Formula  Symmetry  Case  Method  Remark  Result
GaSbTe3  R3m  on the lattice of InSbTe3  PBE+D3(BJ)  doubtful  Drude ħω_p (ab-plane component) 2.033 eV
Sn2SSe3  -  sheet  HSE06  -  calculated min. direct gap 1.561 eV
SnCd2SiO6  R3  -  MACE-MPA-0+D3(BJ) (machine-learned potential)  -  G_VRH 47.76 GPa; Young's modulus (Voigt–Reuss–Hill average) 129.3 GPa; elastic modulus C11 285.9 GPa; elastic modulus C12 139.1 GPa; elastic modulus C13 80.13 GPa; elastic modulus C33 196.6 GPa
LiZn4PBi2  P4/mmm  external pressure of 1.5 GPa  PBEsol  doubtful  D(E) averaged from about 0.2 eV below to about 0.2 eV above E_F 0.138 states/eV per atom
GeSi2N4  Pm  -2% biaxial strain in the (100) plane  PET-OMat-S (machine-learned potential)  -  V/N 11.0 Å³ per atom
TiWCu6  Pmm2  -  EAM (force field)  -  B_0 100 GPa
MoW2O9  Cmmm  +1.12% shear deformation between [001] and [100]  PBE  -  calculated band gap 0.17 eV
GaCo4AuS8  F-43m  -  PBE  -  lowest ω_opt(Γ) (< 0 if imaginary) 73.83 cm⁻¹; extraordinary minus ordinary refractive index 0.000